Li<sub>2</sub>Te (111) [Fm-3m] on a Na<sub>2</sub>Te (111) [Fm-3m] substrate
functional: r2SCAN+rVV10 with HSE06 band edges
valence band step from Na<sub>2</sub>Te to Li<sub>2</sub>Te: -0.0414 eV
conduction band step from Na<sub>2</sub>Te to Li<sub>2</sub>Te: 0.159 eV

rhombohedral Ca<sub>3</sub>Ta<sub>4</sub>O<sub>12</sub> (R32)
functional: DFT (r2SCAN)
ρ: 7.12 g/cm^3
cohesive energy E<sub>c</sub>: 6.98 eV per atom
total DOS at the Fermi energy: 0.213 per eV per atom

Ir (001)/polar orthorhombic hafnia-type ZrO<sub>2</sub> (110)
functional: r2SCAN+rVV10 with HSE06 band edges
Schottky barrier Φ<sub>n</sub>: 2.62 eV

monolayer MoS2 on W(111)
functional: r2SCAN+rVV10
remark: the sheet didn't stay whole
unrelaxed work of adhesion: 2.51 J/m²
equilibrium interlayer distance d<sub>eq</sub>: 1.78 Å
WF of the contact: 4.23 eV
vacuum level change (sheet-covered minus bare surface): 0.640 eV

TiN (100) [Fm-3m]/GaN (100) [F-43m] interface
functional: r2SCAN+rVV10
d<sub>min</sub> (film–substrate): 1.81 Å
interface dipole: -4.63 eV

Ir/Ge (100) stack
functional: r2SCAN with HSE06 band edges
Schottky barrier Φ<sub>n</sub>: 0.749 eV
Schottky barrier Φ<sub>p</sub>: -0.0959 eV
measured: Ir on Ge: Schottky barrier for electrons = 0.42 eV (300 K, n-type; average where reported values spread)

LiBr (110) [Fm-3m] on a SnWO<sub>4</sub> (010) [Pnna] substrate
functional: r2SCAN+rVV10 with HSE06 band edges
valence band step from SnWO<sub>4</sub> to LiBr: -1.37 eV
conduction band step from SnWO<sub>4</sub> to LiBr: 2.99 eV

Pnma SrSnO3(010) on Pm-3m SrZrO3(100)
functional: r2SCAN+rVV10 with HSE06 band edges
valence band step from SrZrO<sub>3</sub> to SrSnO<sub>3</sub>: -0.372 eV
conduction band step from SrZrO<sub>3</sub> to SrSnO<sub>3</sub>: -1.65 eV